First-principles data

Q: What does DFT-r2SCAN give for trigonal CsGeO6Br [P312, trigonal] (using the CsGeO6I cell parameters) (remark: doubtful: two programs disagree under PBEsol)?
A: The mean nearest-neighbour distance is 1.981 angstrom and the average Br-site bond length (6 nearest neighbors) is 1.830 angstrom.

Task: estimate the DFT-r2SCAN result for monoclinic Al4CoNb2 [Cm, monoclinic] (spins antiparallel between neighbouring (010) planes).
Answer: total magnetic moment per atom 0.00 μ_B/atom